{"formula": "Mo_Ge-doped rutile-type GeO2 (P42/mnm) at 6.25% Ge-site occupancy (2.2×10^21 cm^-3)", "case": "periodically repeated neutral dopants, lattice constants fixed at the undoped r2SCAN values, no SOC", "xc": "HSE06 on r2SCAN geometries", "remark": "not checked against measurements", "theoretical centroid of the second-lowest majority-spin Mo-d-derived gap state relative to E_VBM [eV]": 1.99, "theoretical bottom of the second-lowest majority-spin Mo d level in the gap (above the valence band edge) [eV]": 1.97, "theoretical top of the second-lowest majority-spin Mo d level in the gap (above the valence band edge) [eV]": 2.01, "occupancy of the second-lowest-lying majority-spin Mo d gap state [%]": 100, "share on Mo of the second-lowest majority-spin Mo d level in the gap [%]": 68}